First-principles data

## rhombohedral Pb3Hg2Te5 [R-3m]
PET-OMat-S (machine-learned potential) results
lowest optical phonon frequency at Γ (imaginary shown as negative): -52.10 cm^-1

## tetragonal MnCo3Pt2Ni2 [P-4m2]
PBEsol results
lowest optical phonon frequency at Γ (imaginary shown as negative): 99.97 cm^-1